Calculated properties

Crystal & Symmetry & System & Theory & Result \\
\hline
Sn2HgAg5 & Pm, monoclinic & substitutional arsenic on the tin site (site 1 of 2), substitution level 1/8 & PBEsol & DOS within ~0.4 eV of EF 0.271 states/eV per atom \\
PtSn3Se8 & C2/m, monoclinic & - & vdW-DF-cx & me* 0.33 mₑ \\